DFT results

[r2SCAN+rVV10] bare Rh(111), surface Rh atom (bonded to 9 Rh, and to N of the adsorbate; 0.1 Å above the adsorbate-free surface's top heavy atom; one of 2 alike) beside the adsorbed product of the step SiMe3(NMe2) → SiMe3* + NMe2*, coverage 1.01 per nm² (remark: the product may have lower forms): minimum Rh–Rh bond length = 2.61 Å, maximum Rh–Rh bond length = 2.77 Å, Rh–N bond length to the adsorbate = 2.09 Å